Computed values

Compound	Symmetry	System	Method	Remark	Elastic dipole P at charge -1, Fermi level at the valence band maximum, with Pij = P δij (positive for expansion of the host) [eV]
3C-carborundum	F-43m	Ga_Si center, minimum-energy configuration at every charge state	r2SCAN	not checked against measurements	6.3